r²SCAN+rVV10 gives a surface O atom (bonded to 3 Zr, and to Zr of the adsorbate; 1.0 Å below the adsorbate-free surface's top heavy atom) beside the adsorbed product of the step O-Zr(NMe2)3* → O-Zr(NMe2)(NMeCH2)* + HNMe2 (earlier: Zr(NMe2)4 binds at O-H and loses NMe2 as HNMe2) on hydroxylated monoclinic ZrO2(-111), with 4.5 bridging OH per nm² (coverage 0.75 per nm²) (remark: the product may have lower forms) a shortest O–Zr bond of 2.22 Å, a d$_{max}$(O–Zr) of 2.38 Å and an O(surface)-Zr(adsorbate) bond distance of 2.05 Å.